r²SCAN predicts that IrRhSn4 (No. 123) has a volume of 21.4 Å³ per atom.
HSE06+D3(BJ) predicts that 1T-NbTe2 (No. 164) (uniaxially strained by +2.25% along [11-20], zero transverse strain) has a density of states within about 0.2 eV of the Fermi level of 0.509 states/eV per atom, a mean Fermi velocity of 5.691 10⁵ m/s, an energy relative to the unstrained cell of 4.767 meV/atom and a uniaxial stress, positive in tension of 2.877 GPa.
PBE0 predicts that BiTlF6 (R-3) has a calculated band gap of 4.39 eV.
PET-OMAD-S (machine-learned potential) gives PbB2S4 (I422) an elastic constant C44 of 23.12 GPa, a highest zone-centre vibration of the computed cell of 777.4 cm⁻¹, a Poisson's ratio (Hill average) of 0.279, a longitudinal speed of sound in a polycrystal of 4.421 km/s, a transverse speed of sound in a polycrystal of 2.447 km/s and an elastic Debye temperature of 306.1 K.
SG4 gives PtAu (No. 194) a volume of 15.9 Å³ per atom.
SevenNet-0 (machine-learned potential) gives Fe7Pt (No. 229) (remark: without LO-TO splitting) a top optical phonon of 253 cm⁻¹.
PBEsol gives Ta3Nb4 (No. 139) (-2.4% biaxial strain parallel to (001), zero out-of-plane strain) a density of states within about 0.2 eV of the Fermi level of 1.385 states/eV per atom, an energy relative to the unstrained cell of 27.04 meV/atom and a mean in-plane stress, positive in tension of -11.14 GPa.
MACE-MPA-0 (machine-learned potential) predicts that TaRuIrAl (No. 47) has a volume of 14.9 Å³ per atom.
PBEsol gives In2S2Se (Imm2) (remark: doubtful: the gap is so narrow that the bands may be crossed or inverted) a calculated smallest direct gap of 0.213 eV.
r²SCAN gives MgInCl3 (No. 221) a volume of 24.4 Å³ per atom.
PBEsol predicts that YTi2TaO8 (I-4m2) has a long-wavelength refractive index (mean over directions) of 2.284 and a birefringence (extraordinary less ordinary index) of 0.220.
r²SCAN gives MoRu3Si4 (R3) an energy of formation of -0.54 eV per atom.